{"formula": "Si1 Ti1", "sg": "Pnma", "case": "vacancy-assisted Bi migration, replacing silicon, paired with a silicon vacancy, with b < c < a", "xc": "optB86b-vdW on r2SCAN geometries", "remark": "the same calculation in r2SCAN missed its lab check; an upper bound", "activation energy of diffusion at a fixed vacancy concentration [eV]": 2.40}
{"formula": "RuTi", "sg": "Pm-3m", "case": "Cd migration by the vacancy mechanism, on Ru's site, paired with a vacancy of Ru", "xc": "DFT-r2SCAN", "remark": "this method missed its lab check; an upper bound", "activation energy of diffusion at a fixed vacancy concentration [eV]": 4.03}